{"compound": "Sr2MgGa", "space_group": "P4/mmm", "method": "r²SCAN", "interband ε2 (0.5 eV)": 68, "interband ε2 (0.75 eV)": 53, "interband ε2 (1 eV)": 25, "interband ε2 (1.25 eV)": 13, "interband ε2 (1.5 eV)": 12, "interband ε2 (2 eV)": 11}
{"compound": "K2YbHgF6", "space_group": "C2, No. 5", "method": "HSE06", "sizes of the largest moments within atomic spheres (Yb) [μB]": 0.98, "sizes of the largest moments within atomic spheres (Hg) [μB]": 0.28}
{"compound": "Ir2ZnGe", "space_group": "P4/mmm", "method": "r²SCAN", "calculated band gap with spin-orbit coupling [eV]": 0.00}
{"compound": "C16H12CoN2O4", "space_group": "Cc, No. 9", "method": "r²SCAN+rVV10", "field gradient Vzz (Co) [×10²¹ V/m²]": -5.45, "field gradient's asymmetry (Co)": 0.71, "quadrupole coupling size (Co) [MHz]": 55.3, "highest NQR line (Co) [MHz]": 11.2}
{"compound": "Ho2CuB8O16", "space_group": "Pbam, No. 55", "method": "r²SCAN shifted to the HSE06 gap", "refractive index at long wavelengths": 1.66, "electronic permittivity": 2.76, "refractive index at 589 nm": 1.67, "birefringence at long wavelengths": 0.071, "birefringence at 589 nm": 0.076, "Abbe number": 82}
{"compound": "SrGa3Sn", "space_group": "Imm2, No. 44", "method": "r²SCAN", "elastic constant (C11) [GPa]": 60.9, "elastic constant (C12) [GPa]": 57.4, "elastic constant (C13) [GPa]": 36.2, "elastic constant (C22) [GPa]": 68.1, "elastic constant (C23) [GPa]": 27.2, "elastic constant (C33) [GPa]": 92.9}
{"compound": "MgCu2Ge", "space_group": "Cmcm, No. 63", "method": "r²SCAN", "reflectance (450 nm) [%]": 51, "reflectance (550 nm) [%]": 62, "reflectance (633 nm) [%]": 63, "reflectance (650 nm) [%]": 63}
{"compound": "ZrNb2C2", "space_group": "Immm, No. 71", "method": "r²SCAN", "quadrupole coupling size (Nb) [MHz]": 90.1, "highest NQR line (Nb) [MHz]": 14.8, "field gradient Vzz (C) [×10²¹ V/m²]": -0.60, "field gradient's asymmetry (C)": 0.01}